monoclinic HfO2 in P21/c, W on Hf's site, charge -2, spin 1, about C1 symmetry, nucleus: Hf with 7 O at 2.04 to 2.25 Å, 3.45 Å from the atom with the most spin by hybrid DFT (HSE06) (remark: hardly checked against measurements for such a metal; this charge is never the stable one; the isotropic part lacks core polarization) => ¹⁷⁷Hf HFC principal value Aii (lowest in magnitude) 12.2 MHz, ¹⁷⁷Hf principal hyperfine coupling constant (middle by magnitude) 12.7 MHz, ¹⁷⁷Hf HFC principal value Aii (greatest in magnitude) 13.3 MHz
CCHCHC(ads) → 2 CHC(ads) on TiN(100) with N/Ti termination by RPBE//rev-vdW-DF2 (remark: a much lower path may exist) => forward activation barrier from the adsorbed reactant 1.45 eV
Zn(C2H5)(acac) surface species on the (111) facet of Cu, acac: acetylacetonate by detailed balance with unit sticking on r²SCAN+rVV10//rev-vdW-DF2 (remark: the same calculation in rev-vdW-DF2 missed its lab check on binding energies) => log₁₀ of the desorption rate coefficient in s⁻¹ at 200 °C 0.4, log₁₀ of the desorption rate coefficient in s⁻¹ at 300 °C 3.4, log₁₀ of the desorption rate coefficient in s⁻¹ at 400 °C 5.5
corundum (alumina), phosphorus atom occupying an oxygen lattice site, charge -1, atom: P with 4 Al at 2.09 to 2.16 Å, part of the defect by DFT (r2SCAN) => ground-state Bader charge of P -2.13 e
α-quartz silica in P3221, No. 154, erbium atom occupying a silicon lattice site by r²SCAN with HSE06 band edges + a polaron self-interaction correction (remark: the host's gap may be too narrow; the carriers probably lie mostly on the host's atoms; this method missed its lab check; 4f levels left out) => acceptor ionization energy (0/-) 2.54 eV, acceptor level (0/-) below Ec 5.26 eV
zinc-blende InP in F-43m, S on P's site, with the pure elements as reservoirs by r²SCAN+rVV10 with HSE06 band edges (remark: not checked against measurements) => defect formation energy with EF halfway between the VBM and CBM -0.77 eV, most stable charge state with the Fermi level at midgap 1 e
indium gallium zinc oxide in R3m, No. 160, gold atom occupying a gallium lattice site, ordered model, q = 0, defect density 1e20 cm⁻³, orientational average by HSE06 (partly with r²SCAN force constants) + T-matrix and Boltzmann transport (remark: the same calculation in r2SCAN missed its lab check; the real, disordered material conducts heat much less well; probably a little high, from the phonon mesh) => loss of lattice thermal conductivity (LTC) at 300 K 30 %, excess thermal resistivity at 300 K 17 m K/kW
fluorinated monoclinic ZrO2(-111), with 18.0 F per nm², ligand transfer F* + AlCl(CH3)2 → CH3* + AlFCl(CH3), which hands CH3 to a top Zr atom (originally bonded to 5 F and 3 O), 1.33 nm² cell by HSE06-D3(BJ)//r²SCAN+rVV10 (remark: r2SCAN+rVV10 missed its lab check on barriers; a higher saddle may lie on the way; a lower path may exist; the barrier may be largely the molecule's release from another site; the starting site has a lower form; the surface is metastable, as it has a lower form) => intrinsic barrier from the adsorbed state 1.26 eV, ETS relative to the separated reactants -0.34 eV, energy barrier of the back reaction from the adsorbed products 0.98 eV, maximum energy climb along the path through desorption, from any state to a later one 1.86 eV
gaseous B(SH)3, name: tris(sulfanyl)borane by binary-encounter-Bethe (BEB) theory on Hartree-Fock orbitals with an ωB97M-V threshold (remark: not checked against measurements) => total EI cross section (70 eV) 13.2 Å², total EI cross section (100 eV) 12.4 Å², total EI cross section (200 eV) 9.32 Å², total EI cross section (500 eV) 5.23 Å², total EI cross section (1000 eV) 3.11 Å²
wurtzite gallium nitride, silver atom occupying a gallium lattice site, total spin moment of 2 μB in the 0 charge state and 1 μB in the -1 charge state by DFT (r2SCAN) (remark: such energies were too low in their lab check) => vertical emission energy for radiative capture of an electron by the defect in charge state 0 1.12 eV, vertical photoionization energy for electron emission from charge state -1 1.81 eV, vertical photoluminescence energy for hole capture at charge -1 0.55 eV, optical ionization energy (vertical) for hole detrapping from charge 0 1.24 eV
hexagonal lanthanum oxide in P-3m1, No. 164, germanium–vacancy defect pair (Ge_La–V_O), lowest-energy configuration for each charge state by hybrid DFT (HSE06) (remark: not checked against measurements) => transition level (+/-) above Ev 4.10 eV, pressure coefficient of ε(+1/-1) − EV 17 meV/GPa, pressure coefficient of EC − ε(+1/-1) -12 meV/GPa
gaseous YCl2(SMe) by PBE0-D3(BJ) => shortest centre–ligand Y–Cl bond length 2.438 Å, largest Y-Cl separation between central Y and a ligand Cl 2.450 Å, central-atom-to-ligand Y-S distance 2.510 Å, q_IAO of the central Y 1.24 e, Bader charge of the central Y atom 2.09 e